First-principles data

formula & symmetry & case & method & remark & result \\
\hline
amorphous phase of In-Ga-Zn-O with 3:1:1 cation stoichiometry & - & O atom (bonded to 2 In, 1 Ga and 1 Zn; 3.82 Å from the defect) at interstitial H (charge -1; as H on metal; nearest metals In at 1.8 Å, In at 2.3 Å, In at 2.7 Å, In at 3.0 Å and Ga at 3.2 Å) & DFT (r2SCAN) & such values missed their lab check; a learned potential made the glass; usually not the lowest form at this charge & quadrupole coupling C_Q of ¹⁷O 3.05 MHz; field-gradient asymmetry η 0.82 \\
β-Si3N4(10-10) with 4.5 NH2 and 4.5 NH per nm² & - & band of the antisymmetric Si-N stretch of NH bonded to two Si (one mode per cell) at the reacting site after the step N-H* + SiMe3(NMe2) → N-SiMe3* + HNMe2, 1.3 nm² cell & rev-vdW-DF2 & such values missed their lab check in r2SCAN+rVV10; the product may have lower forms & harmonic wavenumber 916 cm-1 \\
GaN & - & nearest-neighbor B_Ga–Ca_Ga pair, charge 0, spin 1/2, about Cs symmetry, nucleus: Ca with 4 N at 2.22 to 2.29 Å, part of the defect, 3.14 Å from the atom with the most spin & hybrid DFT (HSE06) & the isotropic part lacks core polarization & principal ⁴³Ca hyperfine value (smallest in size) 0.27 MHz; principal ⁴³Ca hyperfine value (middle in size) -0.29 MHz; principal ⁴³Ca hyperfine value (largest in size) 0.34 MHz \\
monoclinic HfO2 & P2_1/c, monoclinic & nearest-neighbor Sn_Hf–Ta_Hf pair, charge 0, spin 1/2, about C1 symmetry, nucleus: O with 1 Ta at 2.10 Å, 2 Hf at 2.14 to 2.23 Å and 1 Sn at 2.41 Å, 2.41 Å from the atom with the most spin & DD-PBE0 on HSE06 geometries & this charge is never the stable one; the sign means little, as η is near 1 & quadrupole coupling eQVzz/h of ¹⁷O 0.90 MHz \\
AlRh & Pm-3m, cubic & in tension along [110], other stresses relaxed & DFT (r2SCAN) & past the first instability in r2SCAN & strain energy (at 25% tensile strain) 465.2 meV/atom; strain energy (at 27.5% tensile strain) 530.2 meV/atom; strain energy (at 30% tensile strain) 593.7 meV/atom \\
GaP & - & nearest-neighbor Cd_Ga–H_i pair, charge -1, spin 1/2, about C3v symmetry & DD-PBE0 on HSE06 geometries & this charge is never the stable one & net spin on all the Cd atoms 0.16 electrons; net spin on all the Ga atoms 0.28 electrons; net spin on all the H atoms 0.17 electrons; net spin on all the P atoms 0.40 electrons \\
3-atom tin nucleus on the surface of monolayer MoTe2 & - & lowest form found, unreacted with the surface & rev-vdW-DF2 & the same calculation in r2SCAN+rVV10 missed its lab check & binding energy per atom against isolated adatoms (positive if bound) 1.18 eV; energy to detach one atom as an isolated adatom 1.81 eV \\
otherwise H-covered Si(001)-2×1 with unrebonded SB steps & - & reaction Ga(CH3)3(g) → Ga(CH3)2* + CH3* (dissociative adsorption) at two neighbouring atoms of a step's edge (bare Si and bare Si), 4.73 nm² cell & r2SCAN+rVV10 & - & length of the new Ga-Si bond in the product 2.42 Å; length of the new C-Si bond in the product 1.89 Å \\